Computed values

DFT-PBEsol run on hexagonal MnCoSn₂ (space group P6/mmm, #191), up-up-down spin configuration finished: net magnetization = 0.2 Bohr magnetons per atom
DFT-PBEsol run on Sc5Co (space group C2/m), -1% biaxial strain in the (001) plane finished: DOS near EF (about ±0.2 eV) = 1.320 states/eV per atom, E(ε) − E(0) = 1.949 meV atom⁻¹, ⟨σ∥⟩ (tension positive) = -1.379 GPa